Simulation summary

r2SCAN+rVV10 predicts that the reaction O-H* + CoCp2 → O-Co(C5H5)* + CpH (CoCp2 = bis(cyclopentadienyl)cobalt) at a full inhibitor layer of acetic acid (bound by AcOH + OH* → C2H3O2* + H2O; 3.4 per nm²), less one molecule per cell, on amorphous SiO2 surface with an OH density of 4.1 nm⁻² (1.45 nm² surface unit cell) (remark: one patch of a glass that a learned potential made; the slab has a lower form) has a q_Bader of the reacting O atom at the transition state of -1.46 e, a q_Bader of the reacting H atom at the transition state of 0.45 e, a q_Bader of the reacting Co atom at the transition state of 0.91 e and a q_Bader of the reacting C atom at the transition state of -0.21 e.